Calculated properties

We ran HSE06@PBE on tetragonal ZnMg2O3 (I4/mmm) and found that its calculated E_gap is 4.32 eV.